First-principles data

When the (010) face of monoclinic Cs2TeO2F4 [C2/m] (6.3 Å film) is calculated with HSE06, the surface energy is 0.18 J/m2.
When the (110) face of half-Heusler lithium zinc arsenide (4.2 Å film) is calculated with PET-OMAD-S (machine-learned potential), the surface energy is 0.52 J/m2.
We ran HSE06 on the (10-10) face of hexagonal BiCuYb [P6_3mc] (15.9 Å film) (remark: doubtful: it includes the strain energy of another functional's geometry) and found that its surface energy is 0.94 J/m2.
We ran r2SCAN on the (11-20) surface of KLiTlSb [R3m] (9.4 Å film) and found that its surface energy is 0.37 J/m2.